r2SCAN+rVV10 gives a t-HfO2 (110) slab in vacuum (P42/nmc, 6 cation layers) (symmetry-constrained bare 1×2 slab, indexed to a 3.6 × 3.6 × 5.2 Å cell) (remark: not checked against measurements; keeps its phase only while its symmetry is held) a surface stress along the cell's 5.04 Å edge (positive if tensile) of -0.13 N/m, a surface stress perpendicular to the cell's 5.04 Å edge (positive if tensile) of 0.89 N/m and a magnitude of the shear surface stress along the cell's 5.04 Å edge of 0.00 N/m.